* CH4LaNaO7P2 [P21/c]: r2SCAN+rVV10 distance to the convex hull 71 meV atom⁻¹, cohesive energy (E_coh) 5.12 eV per atom, ρ 3.40 g/cm3
* CaCo2Si2 [I4/mmm]: r2SCAN elastic modulus c11 256 GPa, elastic modulus c12 80.4 GPa, elastic modulus c13 65.3 GPa, elastic modulus c33 169 GPa, elastic modulus c44 95.1 GPa, elastic modulus c66 115 GPa
* C11H12N2OS [P-1]: r2SCAN+rVV10 shear elastic modulus 6.4 GPa, elastic modulus 16.5 GPa, lateral contraction ratio ν 0.29, ρ 1.49 g/cm3, B 12.3 GPa, universal anisotropy index A^U 3.2
* AgRhSe2 [R-3m]: r2SCAN shifted to the HSE06 gap theoretical absorption threshold measured from the band-gap energy 0.81 eV, energy at which direct absorption first reaches 10 per micrometre 1.81 eV, direct optical absorption coefficient α at λ = 589 nm 22 per μm, ideal PCE at 0.5 μm absorber thickness (direct transitions only) 12.0 %
* Sr3Sn4 [Immm]: r2SCAN volume-normalized absorption cross section of a small nanosphere in water (400–700 nm) 11 μm²/μm³, volume-normalized absorption cross section of a small nanosphere in water (700–1350 nm) 9.8 μm²/μm³
* LiCdF3 [P6322]: r2SCAN mean atoms-in-molecules (AIM) charge on Li 0.91 e, mean atoms-in-molecules (AIM) charge on Cd 1.51 e, mean atoms-in-molecules (AIM) charge on F -0.81 e
* Pd2AuGa2 [P4/mbm]: r2SCAN plasma energy ħω_p 5.53 eV, square root of the mean-square Fermi velocity 7.83 ×10⁵ m/s, ρ_0λ product 13.5 ×10⁻¹⁶ Ω m², ħω_p,min 5.31 eV, largest principal plasma frequency 5.94 eV, resistivity scaling figure of merit ρλ for the best axis 10.9 ×10⁻¹⁶ Ω m²
* LiBaTl4 [Cmcm]: r2SCAN unscreened plasma energy of the conduction electrons 4.24 eV, smallest eigenvalue of the unscreened plasma frequency tensor 3.76 eV, energy of the lowest-lying plasmon 9.78 eV, −ε_1/ε_2 at 633 nm 1.1, opaque-surface solar absorptance α_sol 26 %, visible transmittance T_vis at a film thickness of 10 nm 29 %
* Rb3Ag2MnCl9 [P-3m1]: r2SCAN+U+rVV10 maximum spin moment within an atomic sphere 4.16 Bohr magnetons
* BaCu2MnCl8 [C2/m]: r2SCAN+U+rVV10 Cu–Cl nearest-neighbor distance 2.19 angstrom, Mn–Cl nearest-neighbor distance 2.44 angstrom, Ba–Cl nearest-neighbor distance 3.06 angstrom
* MgRh6Ge3P [P-6m2]: r2SCAN resistivity–mean free path product along the worst axis 21.1 ×10⁻¹⁶ Ω m²
* Ti4NbIr5 [P4/mmm]: r2SCAN elastic modulus c11 424 GPa, elastic modulus c12 128 GPa, elastic modulus c13 190 GPa, elastic modulus c33 390 GPa, elastic modulus c44 90.9 GPa, elastic modulus c66 69.1 GPa
* Ti3Rh2Au [P4/mmm]: r2SCAN Ti–Rh nearest-neighbor distance 2.63 angstrom, Ti–Au nearest-neighbor distance 2.87 angstrom
* Mg3IrZn2 [P2/m], 193Ir Mössbauer resonance: r2SCAN δ_IS (Ir, rel. to Ir metal) -0.18 mm/s
* V2CrFe [Fm-3m]: r2SCAN position of the reflectivity dip 410 nm, reflectivity at the bottom of the spectral dip 50 %
* Ca12As6N [R-3]: r2SCAN+rVV10 mean atoms-in-molecules (AIM) charge on Ca 1.34 e, mean atoms-in-molecules (AIM) charge on As -2.32 e, mean atoms-in-molecules (AIM) charge on N -2.20 e
* Ba2Zn3Si4 [C2/m]: r2SCAN average volume per atom 22 Å^3/atom
* HfZr2PtAu2Al3 [Amm2]: r2SCAN (remark: metallic, and in good metals electrons carry most of the heat) bulk modulus divided by modulus of rigidity 2.01, compressional wave velocity 4.96 km/s, transverse acoustic velocity 2.71 km/s, average elastic wave velocity v_m 3.02 km/s, Debye temp. 343 K, minimum lattice thermal conductivity 0.84 W m⁻¹ K⁻¹
* KI4 [P1]: r2SCAN+rVV10 electric field gradient V_zz at K 0.49 ×10²¹ V/m², EFG asymmetry parameter η at the K site 0.36, absolute value of the nuclear quadrupole coupling constant of potassium 0.712 MHz, highest K NQR frequency 0.363 MHz
* Ca2TiGeO6 [P4/mmm]: r2SCAN bulk modulus divided by modulus of rigidity 1.61, compressional wave velocity 9.02 km/s, transverse acoustic velocity 5.26 km/s, average elastic wave velocity v_m 5.83 km/s, Debye temp. 783 K, minimum lattice thermal conductivity 2.2 W m⁻¹ K⁻¹
* Eu3Bi2S4F4 [I4/mmm]: r2SCAN+rVV10 plasma energy ħω_p 2.93 eV, square root of the mean-square Fermi velocity 2.08 ×10⁵ m/s, ρ_0λ product 31.4 ×10⁻¹⁶ Ω m², ħω_p,min 0.11 eV, largest principal plasma frequency 3.58 eV, resistivity scaling figure of merit ρλ for the best axis 21.1 ×10⁻¹⁶ Ω m²
* SrY2Ag3 [P4/mmm]: r2SCAN Y–Ag nearest-neighbor distance 3.06 angstrom, Sr–Ag nearest-neighbor distance 3.43 angstrom
* ScGaSn [Cmcm]: r2SCAN imaginary part of the interband dielectric function at 3 eV 16, imaginary part of the interband dielectric function at 5 eV 9.1
* La2PdCu4Ga3 [P-4m2]: r2SCAN imaginary part of the interband dielectric function at 0.5 eV 104, imaginary part of the interband dielectric function at 0.75 eV 53, imaginary part of the interband dielectric function at 1 eV 30, imaginary part of the interband dielectric function at 1.25 eV 25, imaginary part of the interband dielectric function at 1.5 eV 19, imaginary part of the interband dielectric function at 2 eV 14